Calculated properties

With r2SCAN+rVV10, we obtain for monoclinic Ba2PtIn (Cm) an elastic tensor component C44 of 1.4 GPa, an elastic tensor component C55 of 5.2 GPa, an elastic tensor component C66 of 12.2 GPa, an elastic tensor component C15 of -1.1 GPa, an elastic tensor component C25 of 1.3 GPa and an elastic tensor component C35 of 0.0 GPa.